DFT results

* Co4Ge10Lu5(111) surface (P4/mbm, #127), spin-restricted: DFT-r2SCAN work function 4.4 eV
* MnB (Cmcm), (101) surface: DFT-r2SCAN work function 4.9 eV
* Rb3CrSe4 (Pnma), (210) surface: r2SCAN+rVV10 work function 4.1 eV
* IrRhSb(101) surface (Pnma, #62): DFT-r2SCAN work function 4.7 eV
* Co2Hf(10-12) surface (P6_3/mmc, #194): DFT-r2SCAN work function 3.8 eV
* Cu4ScSe4 (P-3m1), (01-12) surface: DFT-r2SCAN work function 5.0 eV
* IrPTb(110) surface (I4_1md, #109): DFT-r2SCAN work function 3.9 eV
* MgCuGa2 (Cmcm), (021) surface: DFT-r2SCAN work function 4.0 eV
* Be5O4Te (C2221), (010) surface: DFT-r2SCAN work function 4.6 eV
* C4Lu4Ta(11-2) surface (C2/m, #12): DFT-r2SCAN work function 3.3 eV
* Ta3Be2Si (Fddd), (010) surface: DFT-r2SCAN work function 4.8 eV
* Nb4PtZn2(131) surface (Cmmm, #65): DFT-r2SCAN work function 4.2 eV
* Ni3Si(10-10) surface (P6_3/mmc, #194), spin-restricted: DFT-r2SCAN work function 4.7 eV
* B2Co2Y(105) surface (I4/mmm, #139), spin-restricted: DFT-r2SCAN work function 3.3 eV
* LiScRh4Ga2 (R-3m), (01-18) surface: DFT-r2SCAN work function 4.2 eV
* B3NiV(131) surface (Cmcm, #63): DFT-r2SCAN work function 4.8 eV
* BaCu2Si2(103) surface (I4/mmm, #139): DFT-r2SCAN work function 2.6 eV
* ReV2(110) surface (P4_2/mnm, #136): DFT-r2SCAN work function 4.5 eV
* BiNb2S4 (Imm2), (010) surface: r2SCAN+rVV10 work function 4.4 eV
* FeNiPt2(110) surface (P4/mmm, #123): DFT-r2SCAN work function 4.7 eV
* Si2W(131) surface (Cccm, #66): DFT-r2SCAN work function 4.5 eV [lab value: Si2W (I4/mmm): work function 4.62 eV]
* Ta3Se2 (I4/mmm), (001) surface: r2SCAN+D4 work function 3.7 eV
* Al2CuLi6(10-11) surface (R-3m, #166): DFT-r2SCAN work function 3.3 eV
* FeSi (Pm-3m), (211) surface, no spin: DFT-PBEsol work function 4.9 eV
* Sr2Pd2Zn (Immm), (013) surface: DFT-r2SCAN work function 2.9 eV
* N6Ta5(11-20) surface (P6_3/mcm, #193): DFT-r2SCAN work function 3.8 eV
* alpha-AsMn(10-11) surface: DFT-r2SCAN work function 4.1 eV
* TiAl3-type Ga3Hf(101) surface: DFT-r2SCAN work function 4.5 eV
* GePt2Sm(100) surface (Pnma, #62): DFT (LDA) work function 3.1 eV
* Fe2Ta13(001) surface (Pnnm, #58): DFT-r2SCAN work function 3.9 eV
* C3O3Sc2Zr3(001) surface (P2_1/m, #11): DFT-r2SCAN work function 5.0 eV
* Hf4N(0001) surface (P-3m1, #164): DFT-r2SCAN work function 4.5 eV